Formula & Space group & Method & Lowest optical phonon at the zone centre (negative if imaginary) [cm⁻¹] \\
\hline
Mg$_3$Zn$_3$STe$_5$ & P3m1 & PET-OMat-S+D3(BJ) (machine-learned potential) & 20.51 \\
SrFBr & P6$_3$/mmc & revPBE & 58.82 \\